With HSE, we obtain for HfO4Pb2 (P42/mbc) a calculated lowest direct bandgap of 3.35 eV.

Calculations on an Ag2Ru2Zr3(001) slab (I4/mmm) (slab: large) with BEEF-vdW, on RPBE's structures yield a H adsorption energy (BEEF-vdW) of 0.14 eV, a ΔE_CO* (BEEF-vdW) of -0.16 eV and a difference in adsorption energies (H minus CO) at the BEEF-vdW level of 0.30 eV.